Calculated properties

harmonic transition-state theory on RPBE//rev-vdW-DF2 run on C–C scission step star-C4* → CCC* + C* on the Rh (211) facet, star-C4: three bare carbon atoms around a fourth finished: lg(k_fwd/s⁻¹) at 200 °C = 8.8, lg(k_fwd/s⁻¹) at 300 °C = 9.6, lg(k_fwd/s⁻¹) at 400 °C = 10.1, 300 °C reverse rate constant per site at unit coverages, log10(k/s⁻¹) = -1.2